First-principles data

When BaIrIn3 [I4mm] is calculated with r2SCAN, the reflectance trough wavelength is 480 nm and the reflectance R(λ_dip) is 40 %.
We ran r2SCAN on Sr2Pd4GeAs3 [P-4m2] and found that its reflectance trough wavelength is 410 nm and its reflectance R(λ_dip) is 21 %.
When Ta4Ir5Ga [Pmmm] is calculated with r2SCAN, the reflectance trough wavelength is 720 nm and the reflectance R(λ_dip) is 42 %.
We ran r2SCAN on Ti3AlB4 [Pmmm] and found that its reflectance trough wavelength is 450 nm and its reflectance R(λ_dip) is 46 %.
We ran r2SCAN on La2CeYN4 [P2/m] and found that its reflectance trough wavelength is 750 nm and its reflectance R(λ_dip) is 7 %.
We ran r2SCAN+rVV10 on CsInH [R-3m] and found that its reflectance trough wavelength is 610 nm and its reflectance R(λ_dip) is 31 %.
We ran r2SCAN on BaMg6Ag2 [P4/mmm] and found that its reflectance trough wavelength is 610 nm and its reflectance R(λ_dip) is 76 %.
When NbRuPtGa [I-4m2] is calculated with r2SCAN, the reflectance trough wavelength is 630 nm and the reflectance R(λ_dip) is 53 %.